Computed values

We ran r2SCAN meta-GGA on ordered Ga0.125Al0.875 in Cmmm, no. 65 and found that its mean density of states in a window of roughly ±0.4 eV centred on E_F is 0.358 states/eV per atom.
We ran DFT (PBE) on MgCu2-type CeAl2 and found that its mean density of states in a window of roughly ±0.4 eV centred on E_F is 1.840 states/eV per atom, its degree of spin polarisation around E_F is 43.85 % and its maximum atom-resolved spin moment is 0.654 Bohr magnetons. Measurements on it find an ordered moment of 0.89 μB (for Ce, maximum value in modulated-moment structure).
When a neutral tungsten vacancy defect in hP12-WB2 in P63/mmc, no. 194 (supercell size: 48 atoms) is calculated with DFT (PBEsol), the mean density of states in a window of roughly ±0.4 eV centred on E_F is 0.265 states/eV per atom.
We ran DFT (PBEsol) on a neutral boron interstitial in Pt1 Si4 Ti3 in Pm, no. 6 (supercell size: 32 atoms) and found that its mean density of states in a window of roughly ±0.4 eV centred on E_F is 0.531 states/eV per atom.
We ran DFT-LDA on zinc-blende Sn0.5Ge0.5 and found that its mean density of states in a window of roughly ±0.4 eV centred on E_F is 0.098 states/eV per atom.
We ran DFT-LDA on Nb1 O2 in Fddd, no. 70 and found that its mean density of states in a window of roughly ±0.4 eV centred on E_F is 0.256 states/eV per atom.
When Al substituting for Si (next to 2 Co and 2 Ni) in Co3Ni2Si10 in C2/m (5% Al) is calculated with r2SCAN+rVV10, the mean density of states in a window of roughly ±0.4 eV centred on E_F is 0.235 states/eV per atom.
When cobalt-site nickel in Co1 H3 Zr1 in Cmcm, no. 63 (12.5% Ni doping) is calculated with DFT-LDA, the mean density of states in a window of roughly ±0.4 eV centred on E_F is 0.439 states/eV per atom, the net spin magnetization integrated over the cell is 0.000 Bohr magnetons and the maximum atom-resolved spin moment is 0.000 Bohr magnetons.
We ran DFT (PBE) on Si8 Ta2 Ti1 V1 in Cm, no. 8 and found that its mean density of states in a window of roughly ±0.4 eV centred on E_F is 0.467 states/eV per atom.
We ran DFT (PBE) on a neutral oxygen self-interstitial in C1 Hf2 O1 in R-3m, no. 166 (supercell size: 28 atoms) and found that its mean density of states in a window of roughly ±0.4 eV centred on E_F is 0.217 states/eV per atom.
We ran r2SCAN meta-GGA on a neutral carbon interstitial in Hf2 N4 Nb1 Zr1 in Cmmm, no. 65 (supercell size: 32 atoms) and found that its mean density of states in a window of roughly ±0.4 eV centred on E_F is 0.308 states/eV per atom.
We ran DFT (PBEsol) on NiAs-type FeTe and found that its mean density of states in a window of roughly ±0.4 eV centred on E_F is 0.904 states/eV per atom, its degree of spin polarisation around E_F is -20.47 % and its maximum atom-resolved spin moment is 1.540 Bohr magnetons. In the lab, FeTe (P4/nmm) shows an ordered moment of 2 μB (for Fe, approximate value, slight excess Fe, neutron diffraction).
When a neutral Cu interstitial in Ga4P3N in P-43m (32-atom cell) is calculated with DFT (PBE), the mean density of states in a window of roughly ±0.4 eV centred on E_F is 0.085 states/eV per atom.
When silicon-site arsenic (site 2 of 3) in C1 Si7 in R3, no. 146 (1/28 substitution) is calculated with GFN1-xTB (tight binding), the mean density of states in a window of roughly ±0.4 eV centred on E_F is 0.249 states/eV per atom.
We ran DFT (PBEsol) on a neutral Ge vacancy (next to 4 Si) in Sn2GeSi in P3m1 (32-atom cell) and found that its mean density of states in a window of roughly ±0.4 eV centred on E_F is 0.235 states/eV per atom.
When Sb substituting for Te (next to 1 Hf and 2 Ti) in HfTiSe2Te2 in Pm (1 in 8) is calculated with rev-vdW-DF2, the mean density of states in a window of roughly ±0.4 eV centred on E_F is 0.413 states/eV per atom.
We ran WC on germanium-site indium (7-fold site) in Ge5 Na1 in P-421m, no. 113 (10% In doping) (remark: doubtful) and found that its mean density of states in a window of roughly ±0.4 eV centred on E_F is 0.236 states/eV per atom.
We ran PW91 on B1 Ni4 Y1 in P6/mmm, no. 191 and found that its mean density of states in a window of roughly ±0.4 eV centred on E_F is 0.555 states/eV per atom.
When silicon-site magnesium (site 7 of 8) in C1 Ge1 Si4 in Pm, no. 6 (1/24 substitution) is calculated with DFT (PBE) (remark: doubtful), the mean density of states in a window of roughly ±0.4 eV centred on E_F is 0.190 states/eV per atom.
We ran DFT-LDA on As2 In3 N1 in P3m1, no. 156 and found that its mean density of states in a window of roughly ±0.4 eV centred on E_F is 0.133 states/eV per atom.
We ran DFT (PBEsol) on Ag2 Na1 in Fd-3m, no. 227 and found that its mean density of states in a window of roughly ±0.4 eV centred on E_F is 0.276 states/eV per atom.
We ran r2SCAN meta-GGA on Bi substituting for Ge (next to 1 Ge and 3 Sn) in SnGeSi in P3m1 (1 in 8) (remark: doubtful) and found that its mean density of states in a window of roughly ±0.4 eV centred on E_F is 0.146 states/eV per atom.
We ran AM05 on Nb2W2S6TeSe in Pm (remark: doubtful) and found that its mean density of states in a window of roughly ±0.4 eV centred on E_F is 0.439 states/eV per atom.
We ran DFT (PBEsol) on arsenic-site germanium (site 2 of 2) in As2 Mo1 Nb1 in P-3m1, no. 164 (1/16 substitution) and found that its mean density of states in a window of roughly ±0.4 eV centred on E_F is 0.462 states/eV per atom.
When Si substituting for Al in RuCuAl2 in P4/mmm (1 in 16) is calculated with DFT-LDA, the mean density of states in a window of roughly ±0.4 eV centred on E_F is 0.397 states/eV per atom.
We ran DFT (PBE) on a neutral H interstitial in BaSrNb2O6 in Cmmm (30-atom cell) and found that its mean density of states in a window of roughly ±0.4 eV centred on E_F is 0.228 states/eV per atom.
We ran r2SCAN meta-GGA on barium-site potassium in As1 Ba1 Fe2 P1 in I4mm, no. 107 (1/5 substitution) and found that its mean density of states in a window of roughly ±0.4 eV centred on E_F is 0.695 states/eV per atom.
When Ag2 Al1 Co2 Ga1 O6 in Pmm2, no. 25 is calculated with PBE+rVV10L (remark: not the ground state), the mean density of states in a window of roughly ±0.4 eV centred on E_F is 0.361 states/eV per atom, the degree of spin polarisation around E_F is -89.26 % and the maximum atom-resolved spin moment is 2.545 Bohr magnetons.
We ran DFT (PBE) on neutral silver on the magnesium site in Ag2 Al1 Mg1 in Fm-3m, no. 225 (supercell size: 32 atoms) and found that its mean density of states in a window of roughly ±0.4 eV centred on E_F is 0.233 states/eV per atom.
We ran DFT (PBEsol) on W substituting for Mo in MoGeSi in I4mm (1 in 9) and found that its mean density of states in a window of roughly ±0.4 eV centred on E_F is 0.183 states/eV per atom.
When Ba2 Cu1 Hg1 O4 in P4/mmm, no. 123 is calculated with r2SCAN meta-GGA, the mean density of states in a window of roughly ±0.4 eV centred on E_F is 0.131 states/eV per atom.
When Mo1 S2 Se2 Ta1 in P3m1, no. 156 is calculated with optB88-vdW, the mean density of states in a window of roughly ±0.4 eV centred on E_F is 0.359 states/eV per atom.